DFT results

aqueous [TiO(C9H7NO)(H2O)4]²⁺, octahedral, singlet, ligand bound by 1 phenolic O, protonated at ring N; ligand, in any protonation state: 8-hydroxyquinolinate
functional: B3LYP-D4/C-PCM with 12 explicit outer waters
average bond distance between Ti and the ligand's phenolic O: 1.889 Å
mean distance from titanium to its oxo oxygen atoms: 1.668 Å
average titanium–water bond length: 2.190 Å
number of solute–H···OH₂ hydrogen bonds to the outer waters: 8
number of H-bonds accepted by the solute from the outer waters: 3